Calculated properties

monoclinic Ge3 I5 La6 [C2/m], r2SCAN-relaxed structure, b < c < a by DFT (r2SCAN) (remark: without dispersion, so weakly bound layers or chains may lie too far apart) -> resistivity × mean free path (constant MFP, based on direction-averaged conductivity) 72.5 ×10⁻¹⁶ Ω m²
SiH3Cl(a) → SiH2Cl(a) + H(a) on Si-terminated t-MoSi2(112) predosed to a coverage of 14.5 F atoms/nm², cell cross-section 1.24 nm^2 by r2SCAN+rVV10//rev-vdW-DF2 (remark: the same calculation in rev-vdW-DF2 missed its lab check on clean surfaces' barriers; the layer has a lower arrangement that the search missed; the surface itself rearranges; the layer rearranges into a higher form than its reference, and a lower one may exist; may include a further rebuilding of the surface) -> energy of the activated complex relative to the reactant in the gas phase 0.92 eV
AlH3F* dissociation to AlH2F* + H* on the IrAl(110) surface exposing both Al and Ir by r2SCAN+rVV10//rev-vdW-DF2 (remark: this method puts whole depositions too far uphill; a bond is so stretched that an adsorbate may be little more than its pieces) -> reaction energy for separately adsorbed reactants and products -0.54 eV
yttrium-doped Hf0.5Zr0.5O2 in the polar Pca2_1 phase, Y on 6.25% of cation sites with compensating V_O on 1.56% of O sites, Hf15Zr15Y2O63 SQS (one configuration), (001) film strained biaxially by -3%, collective polarization reversal, anions crossing the cation planes, Pbcm-mediated by DFT (r2SCAN) (remark: the same calculation in r2SCAN+rVV10 missed its lab check; real films switch at far lower fields) -> intrinsic coercive field from the maximum slope of the switching path, forward 18.1 MV/cm, intrinsic Ec from the steepest slope of the path (backward) 16.7 MV/cm
dissociation of adsorbed HCOOH into adsorbed HCOO and H on CO-precovered Rh(111) (9.9 CO per nm²), cell cross-section 1.01 nm^2 by harmonic transition-state theory on RPBE//rev-vdW-DF2 (remark: the barrier may be too high, as the path starts above the reactants' lowest state) -> log10 of the backward rate constant in site⁻¹ s⁻¹ at 300 °C and unit coverages 9.5
β-Si3N4 [P63/m], C on Si's site next to C on Si's site, charge +1, spin 1/2, about Cs symmetry, nucleus: C with 3 N at 1.36 to 1.40 Å, part of the defect, 2.67 Å from the atom with the most spin by hybrid DFT (HSE06) -> ¹³C hyperfine tensor eigenvalue with the smallest absolute value -0.49 MHz, middle principal component of the carbon-13 HFC tensor (ordered by magnitude) -0.70 MHz, largest-magnitude principal value of the ¹³C hyperfine tensor 1.79 MHz, core-polarization correction to the ¹³C Fermi-contact hyperfine coupling -0.11 MHz
cubic copper [Fm-3m], W_Cu–P_Cu defect pair, 3.62 Å pair in a 108-site cell, parent sites 3.57 Å apart, 4 host atoms common to both first shells by DFT (r2SCAN) -> change in relaxation volume upon pair formation 0.4 Å³, maximum host-atom displacement 0.05 angstrom, partial charge on tungsten from Bader analysis 0.54 e, nearest W–Cu separation 2.55 angstrom, off-center displacement of W 0.03 angstrom, partial charge on phosphorus from Bader analysis -0.53 e
Ru(0001)-(2×2) with 0.25 ML of O in hcp sites, C atom (in C6H18N3Sn; bonded to 3 H and N; C-N 1.47 Å; one of 5 alike) of reacted Sn(NMe2)4 (split into C6H18N3Sn (on Ru) and C2H6N (on Ru)), coverage = 0.99/nm2 by r2SCAN ΔSCF on r2SCAN+rVV10 geometries (remark: not checked against measurements; other products may be lower) -> C 1s binding energy shift with respect to C bound to 3 H and one N in gas-phase TDMASn after adding the work function of the adsorbate-free surface -0.86 eV, initial-state component of the C 1s chemical shift with respect to carbon bonded to 3 H and one N in gaseous tetrakis(dimethylamino)tin, after adding the work function of the surface before adsorption 1.23 eV, final-state (screening) part of the C 1s shift (relative to C bonded to 3 H and N in gaseous Sn(NMe2)4, after adding the adsorbate-free surface's work function) -2.09 eV
gaseous ZnH2⁺, doublet, cation of: zinc dihydride by ωB97X-D3(BJ) -> energy of zero-point vibrations 0.167 eV
Si(100)-(2×1) with one OH and one H on each dimer, all OH on the same side of the dimer row, after replacing 2.5 OH per nm² by Cl, reaction OH(surface) + 1/2 Cl2(g) → Cl(surface) + 1/2 O2(g) + 1/2 H2(g), 1.18 nm^2 surface supercell by HSE06//r2SCAN+rVV10 (remark: r2SCAN+rVV10 missed its lab check on metals) -> average reaction energy from zero to this coverage 1.45 eV
gas-phase dissociation MoCp2Me2⁻ → MoCp2Me + CH3⁻ by ωB97M-V//ωB97X-D3(BJ) (remark: not checked against measurements) -> ΔE_diss(0 K) 1.91 eV
vacuum-separated Hf0.5Zr0.5O2 (101) slab containing 5 cation planes and constructed from the tetragonal structure (space group P42/nmc), planes indexed in a 3.6 × 3.6 × 5.2 Å lattice, alternating hafnium and zirconium planes, oxygen adatoms bound as peroxide at 1 per 45 Å² on each face by LDA on r2SCAN+rVV10 geometries (remark: not checked against measurements) -> E_surf (mean of both faces, relative to the crystal and free O2 at 0 K) 1.3 J/m², E − E_ref (ref.: bulk monoclinic P21/c with isolated O2 at 0 K) 440.8 meV per cation, ΔE_bulk of the parent phase relative to the m-phase (P21/c) 84.7 meV per cation, ΔE_rxn for bare film + O2 → surface peroxide, per O added (negative if exothermic) -0.502 eV, absolute difference in E_vac between the top and bottom surfaces 0.01 eV